Calculated properties

- monoclinic HfO2 in P21/c, S on O's site next to a vacancy of O, charge -1, spin 1/2, on the O site with 3 Hf at a mean 2.08 Å and the O site with 3 Hf at a mean 2.08 Å, about C1 symmetry, nucleus: Hf with 6 O at 2.04 to 2.31 Å and 1 S at 2.40 Å, 4.46 Å from the atom with the most spin: HSE (remark: this charge is never the stable one) net spin on the atom (in its Voronoi cell) 0.016 electrons, net s spin on the atom (in its PAW sphere) 0.001 electrons, net p spin on the atom (in its PAW sphere) 0.001 electrons, net d spin on the atom (in its PAW sphere) 0.010 electrons
- solid Fe(C5H4Cl)2 (C5H4Cl has SMILES Clc1cc[cH-]c1), molecular crystal, space group C2/c, 2 formula units per primitive cell: PBE0-D4//rev-vdW-DF2 (remark: the same calculation in rev-vdW-DF2 missed its lab check on differences between like compounds) static sublimation energy (no vibrations) 88.7 kJ/mol, sublimation enthalpy at 298 K 83.2 kJ/mol, D4 dispersion part of the static sublimation energy 96.3 kJ/mol
- hexagonal GaN, F at an interstitial site (F_i), net charge +1 e: r²SCAN (remark: rough, as an atom is too loosely held to be harmonic; its structure depends on the supercell's size) stretching force constant between F and N (the nearest N) 11.9 eV/Å², stretching force constant between F and Ga (the nearest Ga) 7.0 eV/Å², stretching force constant between F and Ga (the 2nd to 3rd nearest Ga) 2.5 eV/Å², stretching force constant between F and N (the 2nd to 3rd nearest N) 3.2 eV/Å²
- H diffusion along the bcc-Mo Σ13 (431)[-111] symmetrical tilt grain boundary: RPBE (remark: the same calculation in r2SCAN missed its lab check) segregation energy from its most stable site in bulk Mo (negative if bound) -0.73 eV
- metal–ferroelectric–metal stack (P4mm PbZr0.5Ti0.5O3 (001) film, CoAl (001) electrodes with Co termination, short-circuited), 16 cation planes thick, ending in (Zr,Ti)O2 below and PbO above, ordered alloy, CsCl-type CoAl strained to fit the film, abrupt single-domain model, polarized toward the top interface, planes counted from the interface that the polarization points away from: r²SCAN+rVV10 (remark: not checked against measurements) out-of-plane polar cation-anion offset in cation plane 7 0.33 Å, out-of-plane polar cation-anion offset in cation plane 8 0.44 Å, out-of-plane polar cation-anion offset in cation plane 9 0.33 Å, out-of-plane polar cation-anion offset in cation plane 10 0.44 Å, out-of-plane polar cation-anion offset in cation plane 11 0.33 Å, out-of-plane polar cation-anion offset in cation plane 12 0.43 Å
- tetragonal niobium nitride Nb4N3 in I4/mmm, Zn incorporated on the Nb sublattice (Zn_Nb), most stable of the symmetry-inequivalent sites, chemical-potential limits from the pure elements or the onset of spontaneous vacancies, other compounds neglected: r²SCAN (remark: not checked against measurements) solution energy (Nb-rich, Zn from bulk Zn) 2.07 eV, solution energy (N-rich, Zn from bulk Zn) 0.44 eV
- SiH3SiH2SiH2 adsorbed on Ni/Si-terminated NiSi(111) precovered with 7.8 Ni per nm², 1.16 nm² cell: RPBE//rev-vdW-DF2 (remark: the same calculation in rev-vdW-DF2 missed its lab check on clean surfaces; an adsorbate has partly split; an adsorbed state may be short-lived) formation energy (against SiH4(g) and H2(g)) -2.44 eV, change in adsorption energy from the clean surface (positive if weaker) -2.32 eV
- Si2Cl6 adsorbed on bare GaAs(110), coverage 0.74 per nm², reacted: split into Si2Cl5 (on As) and Cl (on Ga), 1 Si-Cl bond opened: RPBE-D3//r²SCAN+rVV10 (remark: the same calculation in r2SCAN+rVV10 missed its lab check; other products may be lower) reactive adsorption energy from the gas (negative if exothermic) -1.26 eV
- monoclinic ZrO2 in P21/c, Si on Zr's site, charge -1, C1 symmetry, local vibrational mode: the highest of 2, mainly a stretch of O-Si: r²SCAN share of the mode's kinetic energy (on an O 1.66 Å from the defect's Si) 0.67, share of the mode's kinetic energy (on the defect's Si) 0.17, share of the mode's kinetic energy (on an O 1.69 Å from the defect's Si) 0.07
- a free-standing (-111) film of 6 cation layers cut from monoclinic (P21/c) Hf0.5Zr0.5O2, Hf and Zr in alternate planes, bare, doped with 1 Ca for Hf and 1 O vacancy per 44 Å² cell, dopants in the outermost cation layer: r²SCAN+rVV10 (remark: not checked against measurements) mean change on doping in the bond vectors of cation layer 1 (counted from the face near the dopants) 0.42 Å, mean change on doping in the bond vectors of cation layer 2 (counted from the face near the dopants) 0.08 Å, mean change on doping in the bond vectors of cation layer 3 (counted from the face near the dopants) 0.02 Å, mean change on doping in the bond vectors of cation layer 4 (counted from the face near the dopants) 0.01 Å, mean change on doping in the bond vectors of cation layer 5 (counted from the face near the dopants) 0.01 Å, mean change on doping in the bond vectors of cation layer 6 (counted from the face near the dopants) 0.00 Å
- W(110), with half a layer of O in threefold hollows (2×1), C atom (in CH3; bonded to 3 H, and to 3 W of the surface) of the adsorbed product of the step AlMe3 → AlMe2* + Me*, coverage 0.88 per nm²: RPBE ΔSCF on r²SCAN+rVV10 geometries (remark: its lab check passed, but had no case like this; the product may have lower forms) core-level C 1s binding energy (from the Fermi level, calibrated to one measured line) 283.98 eV
- β-Si3N4(0001) with 6.0 NH2 and 6.0 NH per nm², etch step (*N)SnF3 + HCl(g) → *NH + SnClF3(g) (HCl breaking the last Sn-N back bond; once the site has reacted with 2 HF; Sn in place of the reacting Si atom; the site also has a dative bond to *NH; the site also has a dative bond to *NH2), 1.50 nm² cell: rev-vdW-DF2//r²SCAN+rVV10 (remark: not checked against measurements; a proton is already shared or passed in the adsorbed state) adsorption energy before reaction (negative if bound) -0.97 eV
- bixbyite Y2O3, complex of Zr incorporated on the Y sublattice and interstitial O (Zr_Y–O_i), charge 0, spin 1/2, on the Y site with 6 O at a mean 2.28 Å, about C1 symmetry, nucleus: Y with 6 O at 2.25 to 2.30 Å, 4.15 Å from the atom with the most spin: HSE (remark: this charge is never the stable one; the isotropic part lacks core polarization) principal ⁸⁹Y hyperfine value (smallest in size) -2.45 MHz, principal ⁸⁹Y hyperfine value (middle in size) -2.51 MHz, principal ⁸⁹Y hyperfine value (largest in size) -7.07 MHz
- 3C-SiC in F-43m, F on C's site, net spin 1 μB at charge +2 and 0 μB at charge +1: HSE (remark: one vibration describes it poorly; such values missed their lab check) Huang Rhys factor (charge +2, from the geometry of charge +1) 37, effective phonon energy (charge +2, along the +2/+1 configuration coordinate) 28 meV, Huang Rhys factor (charge +1, from the geometry of charge +2) 10, effective phonon energy (charge +1, along the +2/+1 configuration coordinate) 34 meV
- interstitial H near the polar-face SiO2/4H-SiC interfaces, model 3, 0.1 Å into the amorphous SiO2 from interface 2, the C face, (000-1), of 4H-SiC against SiO2, bonded to 1 C at charge +1, bonded to 1 Si at charge -1: HSE (remark: one site in one model; its depth differs with its charge; this method missed its lab check; includes rebonding) mass-weighted displacement ΔQ between the charge states (+1/-1) 11.8 amu^½ Å
- amorphous phase of InGaZnO4, reaction Zn-O + CH3OH → Zn-OCH3 + H-O of one molecule with one Zn-O bond, attack on Zn in one ZnO4 unit, breaking a representative 2.01 Å bond to O with 2 Zn and 2 In neighbors at 107°, 118° and 127° to that bond: r²SCAN on r²SCAN+rVV10 geometries (remark: the same calculation in r2SCAN+rVV10 missed its lab check on reaction energies; a learned potential made the glass; other bonds change too; the search is unsure in glasses with a metal; the molecule falls apart with no barrier; includes a lasting rearrangement of the glass) reaction energy (from the free gas and the empty glass, negative if favourable) 2.32 eV